Sn$_5$S$_2$I$_6$ (C2/m, monoclinic) was studied in HSEsol, where its net magnetic moment equals 0.00 μB/atom.
SnRuF$_8$ (P4/mmm, tetragonal) was studied in r²SCAN, where its net magnetic moment equals 0.29 μB/atom.
copper(II) sulfide (R-3m, rhombohedral) was studied in r²SCAN, where its net magnetic moment equals 0.00 μB/atom.
Within r²SCAN, lithium aluminum disulfide (P3$_2$21, trigonal) is found to have a net magnetic moment of 0.00 μB/atom.
CaGaSiH (P3m1, trigonal) was studied in r²SCAN, where its net magnetic moment equals 0.00 μB/atom.
Within HSE, Li$_4$H(NH$_2$)$_3$ (P1, triclinic) is found to have a net magnetic moment of 0.00 μB/atom.
vacancy-ordered double perovskite Cs2PbCl6 (Fm-3m) was studied in r2SCAN+U, where its net magnetic moment equals 0.00 μB/atom.
Within GGA-PBE, Ag2Ba9As2S7 (R3m) is found to have a net magnetic moment of 0.00 μB/atom.